Computed values

compound; space group; case; theory; remark; result
Ru7Rh; Amm2, orthorhombic; [001]–[100] shear strain: +2.4%; GFN1-xTB (tight binding); -; "energy relative to the unstrained cell 3.360 meV/atom; shear stress 3.195 GPa"
CuNbO3; R-3c; -3% uniaxial strain along [11-20]; GGA-PBE; doubtful: the gap is so narrow that the bands may be inverted; mean electron effective mass 0.45 electron masses
TiSnNbSe6; Cm, monoclinic; -; rev-vdW-DF2; doubtful: it includes the strain energy of another functional's geometry; formation energy -0.71 eV per atom
InAlO3; R32, rhombohedral; under uniaxial strain of +2.25% in the [0001] direction; r²SCAN; -; "energy relative to the unstrained cell 4.022 meV/atom; uniaxial stress, positive in tension 5.827 GPa"
YSc4N5; R-3m; -; PET-OMAD-S (machine-learned potential); -; volume 11.8 Å³ per atom
Al2PAs; P-4m2; -; GFN1-xTB (tight binding); -; volume 21.4 Å³ per atom
Mg2HgSeTe2; P3m1, trigonal; -; SevenNet-0 (machine-learned potential); without LO-TO splitting; highest zone-center phonon frequency 253 cm⁻¹
LiFeGe2O6; C2/c, monoclinic; -; PBE+U; -; formation energy -2.07 eV per atom